Computed values

According to r²SCAN, Na2Mg5Al18O32F2 (#166) has a bulk modulus of 140 GPa.
At the GGA-PBEsol level, CsZr3CoP2S2 (#166) shows a bulk modulus of 99 GPa.